DFT results

## Br3 In2 Na1 [#15], C2-ordered, unlike-pair fraction 56%
HSE06 results
energy relative to the Immm order: 3.894 meV/atom

## MnZn [P4/mmm]
optB88-vdW results
density of states within about 0.2 eV of the Fermi level: 0.716 states/eV per atom
mean Fermi velocity: 4.028 10⁵ m/s
spin polarisation near the Fermi level: -42.53 %
largest spin moment on one atom: 2.864 μB
expt.: Mn0.50Zn0.50 (alloy, β1, CsCl type, Pm-3m): ordered moment = 3.4 μB (for Mn, canted, total Mn moment, neutron diffraction)